First-principles data

Ni₅CoPt₄ (space group #123) was studied in DFT (PBEsol), where its DOS within ~0.2 eV of EF equals 1.468 states/eV per atom, its spin polarization around the Fermi energy equals -52.22 %, its largest local magnetic moment (spin contribution) equals 1.808 Bohr magnetons, its MAE per atom (> 0 for easy axis) equals 0.379 meV per atom, its magnetocrystalline anisotropy energy per unit volume (positive values favor an easy axis) equals 4.905 MJ/m³ and its orbital part of the moment on the most strongly magnetic element equals 0.075 Bohr magnetons.